{"compound": "4-layer stack of InSe in AbbA BccB CaaC BccB stacking", "system": "stacking order: bottom → top, anions: uppercase", "method": "r²SCAN+rVV10", "remark": "not checked against measurements", "interlayer adhesion energy per interface [meV/Å^2]": 14.89, "electrostatic potential difference (vacuum above minus vacuum below) [mV]": -0.5, "out-of-plane polarization P_2D (positive upward) [pC/m]": -0.004}
{"compound": "the transition state of the gas-phase oxidative addition Rh(acac) + CH4 → RhH(acac)(CH3)", "system": "singlet path; acac: acetylacetonate", "method": "ωB97X-D3(BJ)", "abs(ν_imag) [cm-1]": 620, "net Hirshfeld charge on the first reactant moiety [e]": 0.11}
{"compound": "extra Ru atom in PSG with P:Si = 1:8", "system": "in charge state +2, E_F = (E_VBM + E_CBM)/2, averaged over the most favourable site per cell", "method": "r²SCAN+rVV10 on r²SCAN geometries", "remark": "not checked against measurements; the glass is a bond-switching model", "solution energy relative to bulk Ru [eV]": 5.52, "E_sol (ref. free Ru atom) [eV]": -1.15}
{"compound": "antipolar orthorhombic ZrO2 (Pbca) with 3.12 cat.% Gd, 3.12 cat.% Sc and charge-compensating oxygen vacancies (1.56% of O sites)", "system": "fully relaxed Zr30GdScO63 supercell, one special quasi-random structure", "method": "LDA", "remark": "not checked against measurements", "short lattice constant of the pseudocubic cell [Å]": 4.994, "intermediate-length cell edge in the pseudocubic setting [Å]": 5.051, "maximum pseudocubic lattice parameter [Å]": 5.212}
{"compound": "a-Al2O3 (7.2 OH/nm²)", "system": "reaction [C2H5O]* + MoOCl4 → Cl* + [C2H5O]MoOCl3 at a full inhibitor layer of ethanol (bound by EtOH + OH* → C2H5O* + H2O; 5.4 per nm²), less one molecule per cell,, 1.11 nm² surface unit cell", "method": "r²SCAN+rVV10", "remark": "not checked against measurements; an unconfirmed saddle; one patch of a glass that a learned potential made; the slab has a lower form", "transition-state energy relative to the separated reactants [eV]": -0.40, "ΔE‡ (from the adsorbed state) [eV]": 0.48}
{"compound": "the reaction AlH2F* → AlH2* + F* on Al-terminated RuAl(100)", "method": "r²SCAN+rVV10//rev-vdW-DF2", "remark": "the same calculation in rev-vdW-DF2 missed its lab check", "activation barrier relative to the adsorbed reactant [eV]": 1.05, "apparent activation barrier, referenced to the gas-phase reactant [eV]": -1.61}
{"compound": "Zr-doped wurtzite Zn0.67Mg0.33O with Zr on 2.08% of cation sites and charge-compensating vacancies on 2.08% of cation sites", "system": "fully relaxed Zn30Mg16ZrO48 supercell, one special quasi-random structure", "method": "HSE06", "remark": "not checked against measurements", "unit-cell edge length a [Å]": 3.279, "unit-cell parameter c [Å]": 5.126}
{"compound": "Si0.5Ge0.5(100)-(2×1) surface, each dimer atom capped by one H", "system": "etch step (*Si)2GeF2 + HF(g) + H2O(g) → (*Si)GeF3 + *SiH + H2O(g) (HF breaking the Ge-Si back bond, with H2O as the proton's relay; once the site has reacted with 1 HF), reactant-state bonds at one Ge centre: r(Ge–F) = 1.74/1.76 Å, r(Ge–Si) = 2.39/2.39 Å, cell area = 1.22 nm²", "method": "ωB97M-V//r²SCAN+rVV10", "remark": "r2SCAN+rVV10 missed its lab check on barriers; a lower path may exist; one random arrangement of the alloy", "ΔE‡ relative to the adsorbed state [eV]": 2.22, "transition-state energy relative to the separated reactants [eV]": 1.26, "energy barrier of the back reaction from the adsorbed products [eV]": 1.70}
{"compound": "surface reaction CCHCHCHC_ads → CCHCHCC_ads + H_ads on RhAl(110), Al/Rh termination", "method": "optB88-vdW//rev-vdW-DF2", "remark": "the same calculation in rev-vdW-DF2 missed its lab check", "activation barrier relative to the adsorbed reactant [eV]": 1.79}
{"compound": "the aqueous cleavage of the W-O bond of WO2(OH)-OWO2OH (a cluster model of WO3) by NH2OH (by its O)", "system": "3 further explicit waters, etchant at 1 mol/L, a path on which the metal first binds the new group", "method": "ωB97M-V/SMD//B3LYP-D4", "remark": "this method missed its lab check; rough, as its top isn't a saddle; B3LYP-D4 and ωB97M-V disagree, so the saddle may be misplaced; the metal has fewer neighbors than in many solids, so may react far more easily than its film; the metal may hold too few waters; ωB97M-V's barriers on metals are below measured ones; forms with a further bridge, which can be much lower, were left out", "ΔG‡ at 25 °C (maximum rise in G from the reactants or any prior minimum) [kJ mol⁻¹]": 72.5, "common logarithm of the transition-state theory (TST) rate per bond per second in 1 molar etchant at 25 °C": 0.1}
{"compound": "amorphous In-Ga-Zn oxide (In:Ga:Zn = 3:2:1)", "system": "O atom (of a hydroxyl; neighbours Zn at 2.05 Å (which has 5 O), In at 2.16 Å (6 O), In at 2.63 Å (6 O); H at 0.975 Å; 0.97 Å from the defect) at interstitial H (charge +1; as a hydroxyl; nearest metals Zn at 2.4 Å, Ga at 2.5 Å, In at 2.6 Å, In at 2.9 Å and Ga at 3.0 Å)", "method": "HSE06 on r²SCAN geometries", "remark": "such values missed their lab check; a learned potential made the glass", "¹⁷O quadrupolar coupling constant C_Q [MHz]": -5.74, "quadrupolar asymmetry parameter η_Q": 0.86}
{"compound": "formation of the NbCl4⁺/F⁻ ion pair in electron collisions with free NbFCl4 molecules", "method": "r²SCAN-D4//ωB97X-D3(BJ)", "remark": "not checked against measurements", "thermodynamic threshold (T = 0 K) [eV]": 9.06}
{"compound": "uncovered (111) face of CoSi2 with a terminal silicon–cobalt–silicon trilayer", "system": "surface Co atom (bonded to 7 Si, and to S of the adsorbate; 0.3 Å below the adsorbate-free surface's top heavy atom) beside intact adsorbed EtSH, coverage = 0.91/nm2", "method": "r²SCAN ΔSCF on r²SCAN+rVV10 geometries", "remark": "its lab check passed, but had no case like this", "binding energy offset of the cobalt 2p3/2 photoemission peak from the substrate's own peak [eV]": -0.14, "initial-state contribution to the Co 2p3/2 core-level shift relative to the substrate peak [eV]": 0.05, "Co 2p3/2 XPS shift due to final-state effects, measured from the substrate's own peak [eV]": -0.19}
{"compound": "a single H adatom on Rh(111)", "method": "RPBE", "remark": "not checked against measurements", "adatom binding energy relative to the free atom (negative = bound) [eV]": -2.670}
{"compound": "InAs (F-43m) with Sc on 6.25% of the In sites (1.1×10²¹ cm⁻³)", "system": "periodic array of neutral dopants, at the undoped r2SCAN+rVV10 lattice, no spin-orbit coupling", "method": "HSE06 on r²SCAN geometries", "remark": "not checked against measurements", "mean energy of the lowest Sc d level in the conduction band (above the valence band edge) [eV]": 2.30, "bottom of the lowest Sc d level in the conduction band (above the valence band edge) [eV]": 2.28, "top of the lowest Sc d level in the conduction band (above the valence band edge) [eV]": 2.32, "filling of the lowest Sc d level in the conduction band [%]": 0.0, "share on Sc of the lowest Sc d level in the conduction band [%]": 52}
{"compound": "outward hydrogen transport at the (111)-oriented platinum surface", "system": "2.1 H/nm², subsurface (≤ 2.15 Å deep) → surface, most stable site of each", "method": "BEEF-vdW on rescaled rev-vdW-DF2 geometries", "overall energy barrier without zero-point correction [eV]": 0.09}
{"compound": "underdense amorphous InGaZnO4 of density 5.53 g/cm³", "system": "O atom (neighbours Ga at 1.89 Å (which has 4 O), Zn at 1.99 Å (4 O), Ga at 2.10 Å (4 O), In at 2.25 Å (5 O); 2.25 Å from the defect) at an O vacancy (charge +1; the missing O was bonded to 1 In, 1 Ga and 2 Zn; nearest metals Ga at 1.8 Å, Zn at 2.0 Å, In at 2.3 Å, Zn at 2.6 Å and Ga at 3.5 Å)", "method": "LAK on r²SCAN geometries", "remark": "a learned potential made the glass; this form is never the stable one in HSE06", "s-orbital spin population in the atom's PAW sphere [electrons]": 0.008, "spin-up minus spin-down p occupancy of the atom's PAW sphere [electrons]": 0.044}
{"compound": "amorphous Si3N4 with 4.3 NH2 and 4.3 NH per nm²", "system": "pinacolborane adsorbed, 1.16 nm² cell", "method": "optB88-vdW//r²SCAN+rVV10", "remark": "not checked against measurements; one patch of a glass that a learned potential made; the slab has a lower form", "molecular adsorption energy (negative if bound) [eV]": -1.00}
{"compound": "gaseous Ni(CO)3(PF3)⁻", "system": "doublet, anion of: tricarbonyl(trifluorophosphine)nickel", "method": "ωB97X-D3(BJ)", "Hirshfeld charge q(Ni) [e]": -0.15, "Hirshfeld charge per carbonyl ligand [e]": -0.11, "Hirshfeld partial charge on PF₃ [e]": -0.56, "Hirshfeld spin population on the Ni atom": 0.03, "Hirshfeld spin population ρ_s of each carbonyl": 0.04, "Hirshfeld spin population on the trifluorophosphine ligand": 0.85}
{"compound": "hexagonal WC (tungsten carbide)", "space_group": "P-6m2, #187", "system": "Si randomly substituted for W, 12% of W sites, equivalent to 5.9 per 100 total lattice sites, no thermal vibrations, isotropic average", "method": "LDA + Kubo-Greenwood on PBEsol geometries", "remark": "not checked against measurements; the true value may be far higher, owing to localization; some light atoms bonded to each other", "residual electrical resistivity [micro-ohm cm]": 374, "residual electrical resistivity normalized by defect concentration [μΩ cm per % of sites]": 64}
{"compound": "a-InZnO (In:Zn = 1:3)", "system": "hydroxyl's O at an O vacancy holding two H (charge +2)", "method": "r²SCAN", "remark": "such values missed their lab check; a learned potential made the glass", "mean magnitude of the ¹⁷O quadrupolar coupling constant C_Q over 4 sites [MHz]": 5.19, "minimum absolute nuclear quadrupole coupling constant C_Q of oxygen-17 among 4 sites [MHz]": 4.10, "maximum magnitude of the ¹⁷O quadrupolar coupling constant C_Q over 4 sites [MHz]": 5.79, "¹⁷O NQCC (C_Q) magnitude scatter (1σ, N = 4 sites) [MHz]": 0.75}
{"compound": "a 6-atom Pd cluster on graphene", "system": "lowest form found, unreacted with the surface", "method": "rev-vdW-DF2", "remark": "the same calculation in r2SCAN+rVV10 missed its lab check", "island binding energy per atom with respect to well-separated adatoms (> 0 if bound) [eV]": 0.98, "detachment energy of one atom to an isolated adatom [eV]": 1.56, "formation energy per atom relative to the bulk metal [eV]": 1.73, "E_b = (E_slab + n E_atom − E_cluster/slab)/n [eV]": 2.29, "E_frag (4 + 2 atoms, fragments adsorbed) [eV]": 2.36, "E_frag (3 + 3 atoms, fragments adsorbed) [eV]": 3.15}
{"compound": "a-GaZnO (Ga:Zn = 1:2)", "system": "H atom (of a hydroxyl; nearest O at 1.003 and 1.70 Å; its O has Ga at 1.88 Å (which has 4 O), Zn at 1.98 Å (4 O), Zn at 2.24 Å (5 O)) at interstitial H (charge +1; as a hydroxyl; nearest metals Ga at 2.4 Å, Zn at 2.5 Å, Zn at 2.5 Å, Zn at 2.6 Å and Zn at 2.8 Å)", "method": "HSE06 on r²SCAN geometries", "remark": "such values missed their lab check, which had only other elements; a learned potential made the glass; includes a lasting rearrangement of the glass", "C_Q (e²qQ/h) of ²H [MHz]": 0.187, "quadrupolar asymmetry parameter η_Q": 0.07}
{"compound": "N2O on an unsupported h-BN monolayer", "system": "molecular adsorbate, areal density 0.74 nm⁻²", "method": "ωB97M-V//r²SCAN+rVV10", "remark": "not checked against measurements", "ΔE_ads (negative means binding) [eV]": -0.19}
{"compound": "4H-silicon carbide", "system": "arsenic interstitial defect", "method": "r²SCAN with HSE06 band edges", "remark": "a lower state may be missing; the guest may have taken a host atom's site", "ZPL position for electron capture by a center of charge +2 [eV]": 1.64, "reorganization energy for electron capture by the q = +2 defect [eV]": 0.46, "average phonon energy ⟨ħω⟩ for electron trapping at a defect of charge +2 [meV]": 71, "lower-bound Huang-Rhys factor for capture of an electron by the defect with charge +2": 6.5, "classical activation energy for non-radiative electron capture by a centre of charge +2 [eV]": 0.76, "luminescence band width at 300 K for capture of an electron by the defect with charge +2 [eV]": 0.45}
{"compound": "the aqueous oxidation of the Si-H bond of Si(OSiH3)3-H (a cluster model of silicon's native oxide) by H2O2", "system": "3 further explicit waters, etchant at 1 mol/L, multistep oxidation", "method": "ωB97M-V/C-PCM//B3LYP-D4", "remark": "this method missed its lab check", "ΔG‡ at 25 °C (maximum rise in G from the reactants or any prior minimum) [kJ mol⁻¹]": 134.0, "common logarithm of the transition-state theory (TST) rate per bond per second in 1 molar etchant at 25 °C": -10.7}
{"compound": "CHC(C)OH(ads) → CHC(C)O(ads) + H(ads) on the Ir(211) surface", "method": "RPBE//rev-vdW-DF2", "remark": "not checked against measurements", "reaction energy for separately adsorbed reactants and products [eV]": -0.15}
{"compound": "W_ad on free-standing ML 2H-MoSe2", "method": "rev-vdW-DF2", "remark": "the same atoms are lower as another defect; not checked against measurements", "binding energy of the free neutral atom to the sheet (positive if bound) [eV]": 3.11}
{"compound": "Cu2O(100) surface bearing 5.6 bridging OH groups per nm², representing the native oxide of copper", "system": "reaction O-H* + HfI4 → O-HfI3* + HI, 1.43 nm² surface unit cell", "method": "r²SCAN+rVV10", "remark": "this method missed its lab check on barriers", "transition-state energy relative to the separated reactants [eV]": -0.94}
{"compound": "ZrF4 adsorbed on Si-terminated ZrSi2(021) (axes c < a < b)", "method": "detailed balance with unit sticking on rev-vdW-DF2", "remark": "this method missed its lab check on binding energies", "log10 of the thermal desorption rate constant k_des in s⁻¹ at 200 °C": 5.4, "log10 of the thermal desorption rate constant k_des in s⁻¹ at 300 °C": 7.4, "log10 of the thermal desorption rate constant k_des in s⁻¹ at 400 °C": 8.8}
{"compound": "wurtzite Al0.75Sc0.25N with Ca on 4.17% of the cation sites and Zr on 4.17% of the cation sites", "system": "stress-free, one quasi-random Al32Sc12Zr2Ca2N48 cell, single domain", "method": "r²SCAN+rVV10", "piezoelectric tensor component e33 at fixed internal coordinates [C/m2]": -0.50, "internal-strain contribution to the piezoelectric constant e33 [C/m2]": 2.81, "frozen-ion elastic constant C33 [GPa]": 369}
{"compound": "Li atom inserted into amorphous LaAlO3", "system": "in charge state +1, E_F = (E_VBM + E_CBM)/2, averaged over the most favourable site per cell", "method": "r²SCAN", "remark": "not checked against measurements; a learned potential made the glass", "solution energy relative to bulk Li [eV]": -1.80, "E_sol (ref. free Li atom) [eV]": -3.37}